| Compound | Symmetry | Case | Functional | Remark | Result |
|---|---|---|---|---|---|
| tetragonal CaGa$_{3}$Ir(100) surface | I4mm | 6.3 Å film | DFT-HSE06 | - | mean density of states in a window of roughly ±0.2 eV centred on E$_{F}$ 0.417 states/eV per atom |
| rhombohedral CoF$_{6}$Pt(10$\bar{1}$0) surface | R$\bar{3}$ | 5.8 Å film | HISS | doubtful | electron affinity (EA) 8.32 eV |
| monoclinic FeKSe$_{2}$ | C2/c | Mn at the Fe position (Mn$_\text{Fe}$), 1 in 8 | DFT-PBEsol | doubtful: the moment doesn't fit the electron count, so bands are partly filled on this k-mesh | total magnetic moment per cell 0.820 μB; maximum local spin moment 2.750 μB |
| orthorhombic ordered YSe$_{0.25}$S$_{0.75}$ | Cmmm | - | BEEF-vdW | - | mean atomic volume 22.1 Å^3/atom |
| tetragonal CaPd$_{12}$Sn$_{3}$ | P4/mmm | - | DFT-PBEsol | - | mean density of states in a window of roughly ±0.4 eV centred on E$_{F}$ 0.559 states/eV per atom; modulus of rigidity (Hill average) 55.67 GPa; Hill-averaged Young's modulus 149.5 GPa; elastic stiffness constant C$_{11}$ 204.7 GPa; elastic stiffness constant C$_{12}$ 134.4 GPa; elastic stiffness constant C$_{13}$ 135.6 GPa |
| Mg6ZnGa | C2/m | neutral Mg-on-Zn antisite, 32-atom cell | r2SCAN+SOC | - | mean density of states in a window of roughly ±0.4 eV centred on E$_{F}$ 0.360 states/eV per atom |
| hexagonal CN$_{2}$VW$_{2}$(11$\bar{2}$0) surface | P$\bar{6}$m2 | 5.7 Å film | DFT-r2SCAN | - | surface formation energy 3.32 J/m^2 |
| Zr4IrGa | I422 | (100) surface, 6.6 Å film | DFT-HSE06 | - | mean density of states in a window of roughly ±0.2 eV centred on E$_{F}$ 0.605 states/eV per atom |
| triclinic ordered Cd$_{0.5}$Hg$_{0.25}$Mg$_{0.25}$Te | P1 | - | vdW-DF3-opt1 | - | mean atomic volume 34.5 Å^3/atom |
| CaSn2O3 | Pnma | - | rVV10 | - | calculated largest gap near E$_{F}$ 1.544 eV; calculated E$_{LUMO}$ − E$_{HOMO}$ 1.544 eV |
| triclinic Ag$_{2}$GeS$_{3}$SeSr | P1 | - | DFT-HSE06 | - | calculated largest gap near E$_{F}$ 1.251 eV; calculated E$_{LUMO}$ − E$_{HOMO}$ 1.251 eV |
| hexagonal LiNbO$_{2}$ | P6$_{3}$/mmc | Sb at the Li position (Sb$_\text{Li}$), 1 in 8 | DFT-PBEsol | - | substitution energy E$_{sub}$ 7.86 eV |
| monoclinic ordered Sc$_{0.25}$Ga$_{0.125}$Al$_{0.625}$N | Cm | neutral Al monovacancy (V$_\text{Al}$) (site 2 of 4), 64-atom cell, from the pure elements | MACE-MPA-0 (machine-learned potential) | - | defect formation energy 6.62 eV |
| CsK2ScP2O8 | P-3m1 | - | M06-2X | - | calculated largest gap near E$_{F}$ 9.645 eV; calculated E$_{LUMO}$ − E$_{HOMO}$ 9.645 eV |
| orthorhombic ordered Sc$_{0.375}$Ga$_{0.375}$Al$_{0.25}$N | Cmm2 | Cd at the Al position (Cd$_\text{Al}$) (site 2 of 2), 1 in 4 | DFT-r2SCAN | - | total magnetic moment per cell 1 μB; maximum local spin moment 0.261 μB |
| L10 IrV | P4/mmm | Si at the Ir position (Si$_\text{Ir}$), 1 in 16 | PET-OMat-S (machine-learned potential) | - | substitution energy E$_{sub}$ -0.08 eV |
| monoclinic Mg$_{2}$O$_{3}$Zn | C2/c | - | ωB97X | - | mean atomic volume 9.6 Å^3/atom |
| tetragonal CTiV(110) surface | I4$_{1}$md | 4.3 Å film | DFT-r2SCAN | - | mean NN distance 2.000 Å; slab thickness between the outermost nuclei 2.573 Å; minimum interatomic distance 1.960 Å |
| hexagonal CrRu$_{3}$(10$\bar{1}$0) surface | P6$_{3}$/mmc | 11.5 Å film | rev-vdW-DF2 | - | vacuum work function 5.03 eV |
| orthorhombic CaMg$_{3}$O$_{4}$ | Pmmm | neutral O self-interstitial (O$_\text{i}$), 32-atom cell, from the pure elements | BEEF-vdW | - | defect formation energy 0.70 eV |
| tetragonal CaCs$_{2}$I$_{4}$ | I4/mmm | Se at the I position (Se$_\text{I}$) (2-fold site), 1 in 20 | DFT-r2SCAN | doubtful: the cell's symmetry or starting geometry may have kept it from a lower structure | substitution energy E$_{sub}$ 2.53 eV |
| monoclinic Se$_{2}$Ta | Cm | I at the Se position (I$_\text{Se}$) (site 1 of 2), 1 in 24 | N12 | doubtful: it includes the strain energy of another functional's geometry | substitution energy E$_{sub}$ 0.38 eV |
| hexagonal CoZnZr | P$\bar{6}$2m | - | MACE-MPA-0 (machine-learned potential) | - | elastic stiffness constant C$_{44}$ 63.75 GPa; polycrystalline Poisson's ratio ν (Hill average) 0.349; longitudinal wave velocity of the polycrystalline aggregate 4.946 km s⁻¹; v$_{t}$ (polycrystal) 2.381 km s⁻¹; Θ$_{D}$ (elastic) 318.8 K |
| Sr3CaIrO6 | R-3c | F substituting for O, 1 in 24 | r2SCAN+D3(BJ)-ATM | doubtful: the cells may differ in a second way, such as a distortion that only some of them made, so their differences needn't come from the stated change | calculated largest gap near E$_{F}$ 2.211 eV; calculated E$_{LUMO}$ − E$_{HOMO}$ 0.091 eV |